Formula, Symmetry, System, Theory, Remark, Result
α-alumina, -, "Co replacing Al, charge -2, spin 1, about C3 symmetry, nucleus: Co with 6 O at 2.04 to 2.18 Å, part of the defect and with the most spin", r2SCAN on HSE06 geometries, not checked against measurements, ⁵⁹Co NQCC 9.02 MHz
monoclinic zirconia, -, "Co replacing Zr, charge +1, spin 2, about C1 symmetry, nucleus: Co with 6 O at 1.73 to 2.19 Å, part of the defect and with the most spin", PBEsol on HSE06 geometries, "not checked against measurements; a lower, rearranged state exists; the ground state is unsure; another electronic state than HSE06's", ⁵⁹Co NQCC 88.8 MHz
zinc-blende SiGe, F-43m, "Co replacing Si, an ordered alloy, charge -2, spin 3/2, about Td symmetry, nucleus: Co with 4 Ge at 2.36 Å, part of the defect and with the most spin", HSE, not checked against measurements, ⁵⁹Co NQCC 0.00 MHz
diamond cubic Si, Fd-3m, "Sn on Si's site next to interstitial Co, charge +1, spin 1, about C2v symmetry, nucleus: Co with 9 Si at 2.40 to 2.77 Å and 1 Sn at 2.85 Å, part of the defect and with the most spin", DD-PBE0 on HSE06 geometries, not checked against measurements, ⁵⁹Co NQCC -13.5 MHz
anatase (titanium dioxide), -, "Co replacing Ti, charge +1, spin 1, about Cs symmetry, nucleus: Co with 6 O at 1.77 to 1.94 Å, part of the defect and with the most spin", HSE, "not checked against measurements; a lower, rearranged state exists", ⁵⁹Co NQCC -135 MHz; asymmetry of the EFG tensor 0.30